| Crystal | Symmetry | Case | Method | Result |
|---|---|---|---|---|
| half-Heusler SnPdTi | - | temperature: 300, mass of: Ti, mass: 88.9 | Boltzmann equation in r2SCAN, with Ti's mass set to 88.9 | average lattice thermal conductivity at 300 K (BTE, r2SCAN) with the atomic mass of one element changed 12.46 W/m·K; maximum directional κ_L at 300 K from the r2SCAN phonon Boltzmann transport equation with one element's mass modified 12.46 W/m·K; κ_lat along the lowest-conductivity axis (T = 300 K, BTE, r²SCAN, mass of one atomic species changed) 12.46 W/m·K; ratio of maximum to minimum directional lattice thermal conductivity at 300 K from the Boltzmann transport equation with r2SCAN and an altered atomic mass for one element 1.00; direction-averaged κ_L at 300 K without isotope scattering (r2SCAN phonon BTE, modified atomic mass for one element) 13.02 W/m·K; r²SCAN BTE mode-averaged phonon linewidth normalized by frequency at 300 K with mass substitution on one element 0.56 % |
| RhThSi3 | I4mm | - | DFT (r2SCAN) | ratio of the two largest principal plasma energies (smaller/larger) 1; solar absorptance of a flat surface 45 %; luminous transmittance in daylight (200 nm film) 0.00 %; Q_LSP (−ε′/ε″) at 555 nm 0.00; reflectance at 555 nm 55 %; reflectance contrast between polarisations at 555 nm 0 points |
| Ga3Ti2 | P4/m | - | DFT (r2SCAN) | elastic shear modulus 80 GPa; modulus of elasticity in tension 196 GPa |
| Ti3Ta2C4 | C2/m | - | DFT (r2SCAN) | electrical resistivity due to phonon scattering at 300 K in the direction of highest conductivity, calculated with r²SCAN 22.80 micro-ohm cm |
| AlInO2 | R-3m | - | hybrid DFT (HSE06) | magnetic moment 0.00 μB/atom |
| type-I clathrate Ba4Si23 | - | - | DFT (r2SCAN) | formation energy from the elements -0.13 eV atom⁻¹ |
| CrScMgS4 | Imma | - | DFT (r2SCAN) | phonon mean-free-path at a normalised accumulated thermal conductivity of 0.5 at 300 K (Peierls–Boltzmann equation, r²SCAN) 135.3 nm; proportion of heat-carrying phonon scattering due to four-phonon interactions in an r2SCAN BTE calculation at 300 K 5.6 % |
| Al4GaSb5 | R3m | - | r2SCAN+rVV10 | cell volume per atom 29.0 A^3/atom |